[DFT-PBEsol] IrMo2Rh [P4/mmm, no. 123] (remark: without LO-TO splitting): highest zone-center phonon frequency = 205 cm⁻¹
[DFT (LDA)] Hg3Te4Zn [P-43m, no. 215]: volume = 32.2 Å³ per atom